crystal & symmetry & method & heat of formation [eV atom⁻¹] \\
\hline
Ba$_{2}$Sn$_{5}$Ge & Amm2, No. 38 & DFT (LDA) & -0.52 \\